In2Ga2Se3Te (P3m1), Sb substituting for Te, 1 in 4; PET-OMat-S+D3(BJ) (machine-learned potential); substitutional energy: 1.08 eV
LuScO2Br2 (P4mm), Se substituting for Br (8-fold site), 1 in 8; PBE+D3(BJ); substitutional energy: 2.60 eV